DFT results

LDA predicts that a substitutional Br impurity at the S site (next to 2 Ca and 4 Sn) in orthorhombic CaSn3S4 (Cmmm, no. 65) (1-in-16 replacement) has an energy of substitution of 0.5 eV.
r2SCAN+rVV10 predicts that a substitutional Sn impurity at the Al site (next to 4 Pt) in tetragonal Pt2CuAl3 (P-4m2, no. 115) (1-in-12 replacement) (remark: doubtful: it includes the strain energy of another functional's geometry) has an energy of substitution of 0.9 eV.
TPSS gives a substitutional Pt impurity at the Nb site in C15 NbCr2 (1-in-8 replacement) (remark: doubtful: it includes the strain energy of another functional's geometry) an energy of substitution of -0.4 eV.
HSE06 predicts that a substitutional Cl impurity at the O site in a sheet of NiO2 (1-in-24 replacement) (remark: doubtful: it includes the strain energy of another functional's geometry) has an energy of substitution of 0.7 eV.
r2SCAN+rVV10 gives a substitutional C impurity at the N site in cubic Zr4N (Pm-3m, no. 221) (1-in-8 replacement) an energy of substitution of 2.4 eV.
r2SCAN predicts that a substitutional Zn impurity at the Pd site (next to 4 Ag and 8 Pd) in orthorhombic Pd3Ag (Cmmm, no. 65) (1-in-27 replacement) has an energy of substitution of -1.2 eV.
PET-OMAD-S+D3(BJ) (machine-learned potential) gives Te substituting for As (next to 3 Ga and 1 In) in InGa2PAs2 (Cm) (1 in 12) an energy of substitution of 0.1 eV.
HSE06 predicts that Zn substituting for Ga in Sc2ZrGa2 (P4/mbm) (1 in 12) has an energy of substitution of 0.8 eV.
PBEsol gives a substitutional Cd impurity at the Na site (site 1 of 2) in weberite Na2NiGaF7 (1-in-8 replacement) (remark: not the ground state) an energy of substitution of 3.6 eV.
r2SCAN gives a substitutional Ca impurity at the Y site in cubic Y2IrNi (Fm-3m, no. 225) (1-in-16 replacement) an energy of substitution of 0.9 eV.
r2SCAN+D3(BJ)-ATM gives Au substituting for Pd (site 2 of 4) in YV2Pd9 (P4/mmm) (1 in 18) (remark: doubtful: it includes the strain energy of another functional's geometry) an energy of substitution of 0.0 eV.
r2SCAN+rVV10+SOC predicts that a substitutional Ga impurity at the Cd site in tetragonal Cs2Cd2AsBi (P4mm, no. 99) (1-in-8 replacement) has an energy of substitution of 0.5 eV.
PET-OMat-S+D3(BJ) (machine-learned potential) gives a substitutional Sn impurity at the As site (site 1 of 2) in orthorhombic InGa5P3As3 (Pmm2, no. 25) (1-in-6 replacement) an energy of substitution of 1.4 eV.
vdW-DF-cx gives a substitutional Sn impurity at the Sb site (site 6 of 6) in triclinic Sb6Se2Te7 (P1, no. 1) (1-in-12 replacement) (remark: doubtful: it includes the strain energy of another functional's geometry) an energy of substitution of -0.3 eV.
optB88-vdW predicts that a substitutional Cl impurity at the S site (site 5 of 5) in monoclinic Mg2Pb5S5Se2 (Cm, no. 8) (1-in-15 replacement) (remark: doubtful: it includes the strain energy of another functional's geometry) has an energy of substitution of -0.3 eV.
optB88-vdW predicts that a substitutional Sn impurity at the As site in monoclinic Ga4P2AsSb (Pm, no. 6) (1-in-4 replacement) (remark: doubtful: it includes the strain energy of another functional's geometry) has an energy of substitution of 1.2 eV.